{"compound": "H/Si(100)-(2×1) (1 ML, one H per dimer atom)", "system": "C atom (in C9H17HfN2; bonded to H, 2 C and Hf; one of 5 alike) of the adsorbed product of the step Si-H* + HfCp(NMe2)3 → Si-Hf(C5H5)(NMe2)2* + HNMe2, surface coverage 0.85 nm⁻²", "method": "r²SCAN on r²SCAN+rVV10 geometries", "remark": "the product may have lower forms", "ground-state QTAIM charge of C [e]": -0.15, "Bader charge of C with the core hole (hole charge included) [e]": -1.31, "increase in the adsorbate's Bader electron population with the core hole (an overestimate of the charge transfer)": 0.19, "spread of initial-state C 1s binding-energy shifts over like sites (maximum minus minimum) [eV]": 0.14}
{"compound": "non-crystalline Ga-Zn oxide of metal composition Ga:Zn = 5:1", "system": "O atom (bonded to 3 Ga; to 2 Ga and 1 Zn without the defect; 3.12 Å from the defect) at an O vacancy (charge 0; the missing O was bonded to 3 Ga; nearest metals Ga at 1.6 Å, Ga at 1.6 Å, Ga at 2.3 Å, Ga at 3.3 Å and Ga at 3.7 Å)", "method": "HSE06 on r²SCAN geometries", "remark": "such values missed their lab check; a learned potential made the glass; the sign means little, as η is near 1", "¹⁷O quadrupolar coupling constant C_Q [MHz]": 4.49}